Task: estimate the DD-PBE0 on HSE06 geometries result for a nickel-on-silicon substitution in 4H-SiC in P6₃mc (4H polytype, charge -1, spin 3/2, on the hexagonal site of Si, about C3v symmetry, nucleus: C with 4 Si at 1.88 to 1.90 Å, 4.77 Å from the atom with the most spin, mean of 3 alike).
Answer: isotropic ¹³C hyperfine coupling a 2.58 MHz, axial ¹³C hyperfine coupling b (A∥ = a + 2b) 0.53 MHz and net spin on the atom (in its Voronoi cell) 0.013 electrons